First-principles data

r2SCAN meta-GGA run on Al1 Ru1 Ti1 V1 [F-43m], Mössbauer signal from 99Ru nuclei finished: Ru isomer shift relative to Ru metal = -0.13 mm/s, eQV_zz(Ru) = 0.00 mm/s